Simulation summary

r²SCAN+U predicts that iron(III) fluoride [P6/mmm] has a largest atomic magnetic moment of 4.09 μ_B, a magnetization of 0.00 T and a ferromagnetic stabilization energy relative to the lowest competing magnetic order of -124 meV per magnetic atom. Experiment gives it an ordered moment of 4.07 μB (hexagonal tungsten bronze, for Fe, neutron diffraction). Experiment gives FeF3 (R-3c) a saturation magnetisation of 0.00402 T (300 K, weak ferromagnetic moment).
r²SCAN+U predicts that CaTi2O4-type iron chromite has a net magnetization of 0.00 Bohr magnetons per atom. When FeCr2O4 (spinel, Fd-3m) is measured, the saturation moment per atom is 0.12 μB.